Calculated properties

Task: estimate the r2SCAN with HSE06 band edges result for a vacant N site (Va(N)) in beta-NaFeO2-type magnesium tin nitride (at (0.09, 0.13, 0.38), Wyckoff 4a).
Answer: emission FWHM at 300 K for electron capture in charge state +2 0.44 eV

Task: estimate the DFT (r2SCAN) result for a neutral Si vacancy in BaSiN2 [Cmce] (Si-rich).
Answer: change in total magnetic moment 0.0 μB

Task: estimate the DFT (r2SCAN) result for a neutral vacant Au site (Va(Au)) in MgAgAs-type HoAuSn (gold chemical potential at its upper limit).
Answer: defect formation energy 1.80 eV

Task: estimate the r2SCAN+rVV10 with HSE06 band edges result for S on As's site in InAsS3 [Cmc21].
Answer: (+1/0) CTL above the VBM 0.50 eV, donor ionization energy (+1/0) 1.00 eV, acceptor ionization energy (0/-1) 0.50 eV and (0/-1) CTL below the CBM 1.00 eV